formula  symmetry  system  method  atomic volume [A^3/atom]
Sb$_{2}$SSe$_{2}$  C2/m  -  LDA  24.7
LiAuH$_{2}$  R-3m  uniaxial strain ε = +3% along [0001]  mBEEF  10.8